Simulation summary

Crystal	System	Theory	Remark	Result
gaseous In(C5Me5)Me⁻	singlet, rearranged, anion of: methyl(pentamethylcyclopentadienyl)indium	ωB97X-D3(BJ)	a structure keeps a stray imaginary mode	smallest In–C separation 2.306 Å
gaseous InMe3(OH2)⁺	doublet, cation of: aquatrimethylindium	ωB97X-D3(BJ)	-	minimum center–ligand bond length r(In–C) 2.098 Å; longest In–C distance from the central atom to a ligand 2.599 Å; In-O internuclear distance 2.346 Å; C-In-C bond angle (min.) 96 deg; widest angle at indium between two In–C bonds 162 deg; smallest C–In–O valence angle 93 deg